Calculated properties

(1-10)-oriented Pb2Na13 surface (P-1, No. 2)
functional: r2SCAN
E_surf: 0.28 J/m2

SnMnSr2O6 (Fm-3m, No. 225)
functional: r2SCAN+U
formation energy: -2.52 eV per atom

Au2SiSe3 (P21/c, No. 14)
functional: r2SCAN
net spin moment: 0.00 Bohr magnetons per atom

Li2NaBP2O8 (P-1, No. 2)
functional: r2SCAN+rVV10
compression modulus: 71 GPa

S (R-3)
functional: CCSD(T) on pairs of molecules (with Hartree-Fock, MP2 and D4 for the rest)
CCSD(T) lattice energy: 93.9 kJ mol⁻¹

HgCu2Br4 (I-42m, No. 121)
functional: r2SCAN+rVV10
net spin moment: 0.00 Bohr magnetons per atom

Ni2Mg4La (P42/mnm, No. 136)
functional: r2SCAN
ρ: 4.19 g/cc
formation energy with respect to competing phases: 46 meV/atom
cohesive energy of the solid: 2.99 eV per atom
DOS at the Fermi level: 0.50 per eV per atom

Cu3Au-type Mn3Sb
functional: r2SCAN
G: 43 GPa
elastic modulus (E): 106 GPa

SnGa2CaN4 (I-42m, No. 121)
functional: r2SCAN
net spin moment: 0.00 Bohr magnetons per atom

SrK2F4 (I-42d, No. 122)
functional: HSE06
calculated band gap: 8.85 eV

BeNa3H5 (I4/mcm, No. 140)
functional: diffusion Monte Carlo on cohesion (with LDA's fixed nodes, against r2SCAN)
DMC correction to the cohesive energy: -0.02 eV per atom

BiSO4F (C2/m, No. 12)
functional: r2SCAN
compression modulus: 68 GPa

NiCu7 (Fm-3m)
functional: r2SCAN
G: 63 GPa
elastic modulus (E): 168 GPa

(321)-oriented Ru7Sc4Ge6 surface (Im-3m, No. 229)
functional: r2SCAN
E_surf: 1.86 J/m2

ZnBa3O4 (Pnma, No. 62)
functional: r2SCAN
formation energy: -2.45 eV per atom

CoSeO3·H2O (P21/c, No. 14)
functional: r2SCAN+U+rVV10
formation energy: -1.09 eV per atom

Ga2CuTi3 (Cmmm, No. 65)
functional: r2SCAN
net spin moment: 0.00 Bohr magnetons per atom

Ga3Fe13 (Amm2, No. 38)
functional: r2SCAN
volume per atom: 12.1 Å³ per atom

(100)-oriented Ni5FeP surface (P4/mmm, No. 123)
functional: r2SCAN
E_surf: 2.26 J/m2

AlNiY3S7 (P63, No. 173), double counting: following, bands: pbesol, kelvin: 600
functional: PBEsol+DMFT at 600 K, paramagnetic
DMFT gap in the paramagnetic phase: 2.08 eV
largest PM-state long-lived site magnetic moment along one axis calculated with DMFT: 1.72 Bohr magnetons
maximum DMFT instantaneous local moment √⟨m_z²⟩: 1.81 Bohr magnetons

Mn5O8 (C2/m, No. 12)
functional: r2SCAN+U
volume magnetization μ0M: 0.00 T
E(lowest non-FM order) − E(FM): -1 meV per magnetic atom

Pt2SmSi2 (P4/nmm, No. 129)
functional: r2SCAN
compression modulus: 165 GPa

Fe15O16 (P-1, No. 2)
functional: r2SCAN+U
compression modulus: 156 GPa

HfFe4As2 (P42/mnm)
functional: r2SCAN
formation energy: -0.28 eV per atom

Ca5Cu6O12 (P2/c)
functional: r2SCAN
calculated band gap: 0.15 eV

(11-20)-oriented InHgAsSe surface (R3m, No. 160)
functional: r2SCAN+rVV10
E_vac − E_VBM: 5.38 eV

CaGaGe (P63/mmc)
functional: r2SCAN
G: 39 GPa
elastic modulus (E): 94 GPa

Co2Fe7 (P-3m1, No. 164)
functional: r2SCAN with spin-orbit coupling in second variation
r2SCAN orbital moment on the atom with the largest magnetic moment: 0.042 Bohr magnetons

Sc5O7 (C2/m, No. 12)
functional: r2SCAN
net spin moment: 0.00 Bohr magnetons per atom

SrS3 (Aea2, No. 41)
functional: r2SCAN
net spin moment: 0.00 Bohr magnetons per atom

CaGeO3 wollastonite
functional: G0W0 with the Bethe-Salpeter equation (from r2SCAN)
remark: estimated for the indirect exciton, with the direct one at 5.89 eV
calculated optical gap E_opt from G_0W_0 plus the Bethe-Salpeter equation: 5.74 eV

VMg4O5 (C2/m, No. 12), transition: Néel
functional: HSE06 fit to orders
Néel temperature in the mean-field approximation from a fit to HSE06 energies of magnetic configurations: 581 K
HSE06 Weiss constant from a fit to ordered spin states: -611 K
magnon band width W_mag (HSE06 fit to spin configurations): 99 meV
spin-wave velocity (HSE06, total-energy mapping): 44.4 km/s